| formula | space group | method | result |
|---|---|---|---|
| Pt2CuGa3 | R-3c | r²SCAN | nearest-neighbour bond length d(Pt–Cu) 2.53 Å; nearest-neighbour bond length d(Pt–Ga) 2.54 Å |
| Rb3(CO3)F | R-3c | r²SCAN | nearest-neighbour bond length d(C–O) 1.30 Å; nearest-neighbour bond length d(Rb–F) 2.72 Å |